According to r2SCAN, BaNi₂InSn (P4/nmm) has a spectral width of the indefinite-permittivity range of 0.00 eV and an average imaginary part of the interband relative permittivity (800–2500 nm) of 31.